DFT results

r2SCAN meta-GGA run on Ni2Co3RuSi4 in P2/m (remark: doubtful: the cell and its end members may not have kept one structure) finished: energy of mixing from NiCo2Si2 and NiRu2Si2 in the Pmma structure = 4.534 meV/atom
r2SCAN meta-GGA run on Ni2CoRu3Si4 in P2/m (remark: doubtful: the cell and its end members may not have kept one structure) finished: energy of mixing from NiCo2Si2 and NiRu2Si2 in the Pmma structure = -24.66 meV/atom